With r2SCAN, we obtain for a (0 1 0)-oriented surface of orthorhombic Fe2GeO5 (Pbam) a surface energy per unit area of 0.9 J/m2.
With r2SCAN+DMFT at 600 K with a fixed double counting, paramagnetic, we obtain for tetragonal TiCoPd2 (P4/mmm) (double counting: fixed, bands: r2scan, kelvin: 600) an energy gap from paramagnetic DMFT of 0.0 eV and a largest dynamically screened local magnetic moment along a single axis in the paramagnetic phase (DMFT) of 0.47 μB.
With r2SCAN, we obtain for orthorhombic ScZn2Ga (Cmcm) a V/N of 16 Å³ per atom.
With r2SCAN, we obtain for tetragonal Mn3Sb2 (P42/mcm) a V/N of 25 Å³ per atom.
With r2SCANh, we obtain for Li3Mo4O5N3 (Cmc21) an E_form of -1.6 eV atom⁻¹.
Calculations on monoclinic HoCr2O5 (P21/c) with r2SCAN+U yield a modulus of elasticity in shear of 87 GPa and an elastic modulus of 224 GPa.
Calculations on trigonal FeGa3N4 (P3m1) with HSE06 yield a theoretical bandgap of 2.8 eV.
With HSE06, we obtain for Zn3RuSe8 (R-3) a theoretical smallest direct band-gap energy Eg,dir of 1.07 eV.
Calculations on a (3 0 1)-oriented surface of monoclinic ordered BiSbTe0.5Se2.5 (P21/m) with r2SCAN+rVV10 yield a surface energy per unit area of 0.3 J/m2.
With r2SCAN+rVV10, we obtain for monoclinic RhVTe2 (P21/m) a magnetic moment of 0.0 μ_B/atom.
With HSE06, we obtain for monoclinic NaCuVF7 (C2/c) an average altermagnetic splitting ⟨ΔE⟩ from HSE06 of 0.078 eV.
With r2SCAN+rVV10, we obtain for triclinic LaRe2As5 (P-1) (no spin) an E_form of -0.5 eV atom⁻¹.
With r2SCAN, we obtain for ScZn3 (R-3m) (no spin) a crystallographic density Dx of 6.23 g cm⁻³, a cohesive energy of the solid of 2.45 eV atom⁻¹ and an electronic density of states at the Fermi level N(EF) of 0.578 per eV per atom.
With HSE06, we obtain for tetragonal SrZrO3 (I4/mcm) a theoretical bandgap of 5.2 eV.
With r2SCAN+U, we obtain for V2B2O5 (Pna21) a maximum magnetic moment on an individual atom of 2.14 μB, a magnetization of 0.00 T and an energy of the lowest non-ferromagnetic order relative to the ferromagnetic state of -237 meV per magnetic atom.
With r2SCAN, we obtain for hexagonal Ti3VN4 (P63/mmc) a V/N of 9 Å³ per atom.
Calculations on monoclinic CoB2O4 (Cc) with r2SCAN+U yield a crystallographic density Dx of 4.09 g cm⁻³ and a decomposition energy ΔEd (compound minus competing phases) of 68 meV/atom.
Calculations on tetragonal RaMn2N2 (I-4m2) with r2SCAN yield a V/N of 16 Å³ per atom.
With r2SCAN, we obtain for monoclinic Zn3MoO5 (C2/m) an E_form of -1.6 eV atom⁻¹.
Calculations on triclinic MgB12H9 (P1) with HSE06 yield a theoretical bandgap of 4.2 eV.
With HSEsol, we obtain for RbNa3TiS4 (P-43m) a theoretical bandgap of 3.8 eV.
With SCAN, we obtain for rhombohedral SbSiTe3 (R-3) a magnetic moment of 0.0 μ_B/atom.
Calculations on tetragonal Th2IrH3O2 (I4mm) with r2SCAN+rVV10 yield a magnetic moment of 0.0 μ_B/atom.
Calculations on In2SiS5 (P21/c) with r2SCAN+rVV10 yield an E_form of -0.7 eV atom⁻¹.
With r2SCAN+rVV10, we obtain for a (3 3 1)-oriented surface of 3C-SiC (remark: may be polar) a surface energy per unit area of 4.0 J/m2. Measurements on SiC (hexagonal, P63mc) find a mean surface energy of 3 J/m².
With r2SCAN, we obtain for orthorhombic Zr2Mn5Sn3 (Pmm2) a theoretical bandgap of 0.0 eV.
Calculations on a (1 0 -1)-oriented surface of monoclinic CuMnFeO3 (P21/m) with r2SCAN yield an ionization potential (IP) of 4.3 eV.
Calculations on orthorhombic CuCo2O4 (Imma) with r2SCAN+U yield a modulus of elasticity in shear of 76 GPa and an elastic modulus of 203 GPa.
Calculations on tetragonal Cs10Sn4Te3 (I-42m) with r2SCAN+rVV10 yield an E_form of -0.8 eV atom⁻¹.
With r2SCAN+rVV10, we obtain for monoclinic AgAu(OH)2 (C2) an E_form of -0.5 eV atom⁻¹.
With r2SCAN+U, we obtain for monoclinic Ti2VO6 (P21/c) a modulus of elasticity in shear of 100 GPa and an elastic modulus of 261 GPa.
With r2SCAN+U+rVV10, we obtain for triclinic NdNi2SbO6 (P-1) (remark: 4f moments left out) a magnetic moment of 0.0 μ_B/atom.